DFT results

CH₃CH₂I* → CH₂CH₂I* + H* on Mo(110) already carrying 10.7 × 10¹⁴ F adatoms/cm², surface cell area 1.12 nm² by optB88-vdW//rev-vdW-DF2 (remark: the same calculation in rev-vdW-DF2 missed its lab check on clean surfaces' barriers; the layer has a lower arrangement that the search missed; the barrier may be too high, as the path starts above the reactants' lowest state; the layer rearranges into a higher form than its reference, and a lower one may exist; any barrier to entering the layer is left out) => E_TS − E(gas-phase reactant) -0.02 eV
Ru(cymene)(chd)* → Ru(cyclo[C(CH(CH₂)(CH₃))CHCHC(CH₃)CHCH])(chd)* + H* on Ru(101̄5) with 5.9 CO/nm² preadsorbed, 1.69 nm² cell, chd: 1,3-cyclohexadiene, cymene: p-cymene by RPBE//rev-vdW-DF2 (remark: any barrier to entering the layer is left out) => E_TS − E(gas-phase reactant) 2.46 eV
CH₃CH₂I* → CH₃CHI* + H* on Ir(111) precovered with 2.9 CH₂CHCH₂/nm², surface cell area 1.03 nm² by rev-vdW-DF2 (remark: this method missed its lab check on clean surfaces' barriers; the layer rearranges into a higher form than its reference, and a lower one may exist; any barrier to entering the layer is left out) => E_TS − E(gas-phase reactant) 0.16 eV
bond cleavage in CH₃CH₂I* to yield CH₂CH₂I* and H* on Rh(111) with an acetylacetonate adlayer of 1.9 ligands nm⁻², 1.57 nm² cell, acac: acetylacetonate by RPBE//rev-vdW-DF2 (remark: any barrier to entering the layer is left out) => E_TS − E(gas-phase reactant) 1.44 eV
the reaction SiI3N(C(CH3)(NCH(CH3)2))(CH(CH3)2)* → iPr-amd* + SiI3* on Co/Si-terminated CoSi2(110), iPr-amd: N,N'-diisopropylacetamidinate by optB88-vdW//rev-vdW-DF2 (remark: the same calculation in rev-vdW-DF2 missed its lab check) => E_TS − E(gas-phase reactant) 0.20 eV